O dangling bond (backed by one Si) near the interface of SiO2 on Si(110), in a-SiO$_{2}$ 5.8 Å from interface 1, Fermi energy at the Si valence-band edge, against the isolated H$_{2}$ molecule / HSE06 (remark: one site in one model; not checked against measurements) / formation energy from the H-passivated site (charge 0): 3.21 eV / formation energy from the H-passivated site (charge -1): 2.80 eV